Calculated properties

Crystal  Space group  Method  Remark  Result  experiment
Mg3Sb2(10-11) covered by BiSe2(10-1)  -  r2SCAN+rVV10  -  work of separation 0.749 J/m²; shortest film–substrate distance 2.52 Å; dipole-induced potential shift at the interface 0.671 eV  -
AlF3(10-11) covered by Ti3Al(0001)  -  r2SCAN+rVV10  this method failed a lab check: work of separation  work of separation 1.64 J/m²  -
monolayer SnS2 on Cu(110)  -  r2SCAN+rVV10  the sheet didn't stay whole  unrelaxed work of adhesion 3.42 J/m²; contact work function 4.48 eV; change in vacuum level upon adsorption of the 2D material 1.13 eV  -
LiPd(10-11) covered by CuSe2(010)  -  r2SCAN+rVV10  -  work of separation 2.60 J/m²; shortest film–substrate distance 2.38 Å; contact potential difference Φ(film) − Φ(substrate) 1.48 eV  -
tetragonal W2B  I4/mcm, no. 140  r2SCAN  -  volumetric mass density 17.09 g/cm^3; decomposition energy ΔEd (compound minus competing phases) -13 meV atom⁻¹; cohesive energy of the solid 7.64 eV per atom; N(EF) 0.54 per eV per atom  density 17.09 g/cm³ (tetragonal, theoretical density)
CuAu(101) on SiO2(001) (α-cristobalite structure)  -  r2SCAN+rVV10 with HSE06 band edges  -  Schottky barrier Φn 3.76 eV  -
VP(10-10) on top of K3AuO(110)  -  r2SCAN+rVV10 with HSE06 band edges  this method failed a lab check: a barrier's change between two metals on one substrate  Schottky barrier Φn 0.882 eV; Schottky barrier Φp 0.525 eV  -
(Sc,Ti)Ox-inserted amorphous SiO2/HfO2 (inserted cations: 75% Sc, 25% Ti)  -  r2SCAN  a learned potential made the glass  ΔVT -0.134 V; added thickness 2.21 Å; ΔE per cation vs. crystalline oxide 0.218 eV  -
P63/mmc Pt2Si3(0001) on Pn-3m Cu2O(111)  -  r2SCAN+rVV10  this method failed a lab check: work of separation  work of separation 2.23 J/m²  -
Pmc21 AlInN2(100) [wurtzite (11-20)] on P63mc ZnO(11-20), fit 2  -  r2SCAN+rVV10 with HSE06 band edges  -  band offset VBM(film) − VBM(substrate) 0.862 eV; band offset CBM(film) − CBM(substrate) 0.855 eV  -
Fd-3m Mg2GeO4(111) on P63mc ZnO(11-20)  -  r2SCAN+rVV10 with HSE06 band edges  -  band offset VBM(film) − VBM(substrate) -1.11 eV; band offset CBM(film) − CBM(substrate) 1.62 eV  -
AlxGa1−xN (x = 0.1875)/In0.25Al0.3125Ga0.4375N heterojunction, (10−10) orientation, at the in-plane lattice constant of Al0.1875Ga0.8125N  -  HSE06 + SOC  this method failed a lab check: barrier for holes  band offset VBM(first layer) − VBM(second layer) -0.0822 eV  -
PdS2 on WSe2  -  HSE06 with r2SCAN's spin-orbit shift  -  theoretical band gap Eg of the bottom layer 1.72 eV; theoretical band gap Eg of the top layer 2.21 eV  -
Ba4ZrTi3O12  I4mm  r2SCAN  -  formation enthalpy -3.4 eV per atom  -
film of K2Te(111) on CaF2(111)  -  r2SCAN+rVV10 with HSE06 band edges  -  band offset VBM(film) − VBM(substrate) 5.42 eV; band offset CBM(film) − CBM(substrate) -1.30 eV  -
Au(001)/SrF2(111)  -  r2SCAN+rVV10 with HSE06 band edges  -  Schottky barrier Φn 4.46 eV  -
CaPtO3(011) covered by TiB2(10-12)  -  r2SCAN+rVV10  this method failed a lab check: work of separation  work of separation 4.56 J/m²  -
FeNi(101) covered by Cu3Al(001)  -  r2SCAN+rVV10  -  work of separation 3.87 J/m²; shortest film–substrate distance 2.40 Å; contact potential difference Φ(film) − Φ(substrate) -0.370 eV  -
PbO/ZrS2 vdW heterojunction  -  r2SCAN+rVV10  unreliable, as it has next to no gap  Eb 13.1 meV/Å²; interface spacing 3.41 Å; interface dipole (ID) -0.575 eV  -
rock-salt ScBi  -  r2SCAN+rVV10  -  volume 27 A^3/atom  -
Ibam Ba2ZnSb2(010) on R-3m RbTbSe2(0001)  -  r2SCAN+rVV10  -  work of separation 0.255 J/m²; shortest film–substrate distance 3.60 Å; dipole-induced potential shift at the interface 0.763 eV  -
film of SrS(100) on BaHfN2(001), fit 2  -  r2SCAN+rVV10 with HSE06 band edges  -  band offset VBM(film) − VBM(substrate) -2.06 eV; band offset CBM(film) − CBM(substrate) -0.786 eV  -
Ba3As2O8(01-12) covered by Co2FeGa(110)  -  r2SCAN+rVV10  -  shortest film–substrate distance 2.08 Å; dipole-induced potential shift at the interface 2.22 eV  -
Pb/CdSe(10-10) contact  -  r2SCAN  -  specific interface energy γi 0.167 J/m²  -